V-W-Ru compound V4WRu (Cmmm) / r2SCAN / heat of formation -0.25 eV atom⁻¹
Ba-Pd-Ag compound Ba3PdAg2 (Pnma) / r2SCAN / heat of formation -0.36 eV atom⁻¹